Simulation summary

Ti2Ag (space group I4/mmm)
functional: DFT (r2SCAN)
N(E) within ~0.2 eV of EF: 0.590 states/eV per atom
Fermi velocity averaged over the Fermi surface: 3.686 10⁵ m/s
orientationally averaged unscreened plasma frequency: 3.925 eV
bare in-plane plasma frequency ωp,ab: 3.635 eV
Drude plasma frequency for light polarized along c: 4.448 eV
bulk resistivity × MFP, directional mean: 15.04 10⁻¹⁶ Ω m²

Zr3FeRh2 (space group P4/mmm)
functional: HSE03
N(E) within ~0.2 eV of EF: 0.589 states/eV per atom
spin polarisation of the electronic states near the Fermi level: 10.98 %
largest atomic spin magnetic moment: 2.885 μ_B

CaCuSiY (space group F-43m)
functional: HSEsol
N(E) within ~0.2 eV of EF: 0.354 states/eV per atom
Fermi velocity averaged over the Fermi surface: 5.199 10⁵ m/s
shear modulus (VRH average): 42.38 GPa
E_VRH: 104.8 GPa
elastic tensor component C11: 112.4 GPa
elastic tensor component C12: 43.32 GPa

Ag5Fe4 (space group I4/mmm), with the lattice vectors of Fe4Pt5
functional: DFT-LDA
N(E) within ~0.2 eV of EF: 0.617 states/eV per atom
spin polarisation of the electronic states near the Fermi level: -42.30 %
largest atomic spin magnetic moment: 2.448 μ_B